{"formula": "MnSr3As3", "sg": "Pnma", "xc": "r²SCAN+rVV10", "local magnetic moment on Mn [Bohr magnetons]": 3.94}